{"formula": "NaZnP", "sg": "P4/nmm", "case": "Zn on P's site, in the growth that favours it most", "xc": "r2SCAN with HSE06 band edges", "charge-state -3 formation energy (EF at the VB maximum) [eV]": 6.02}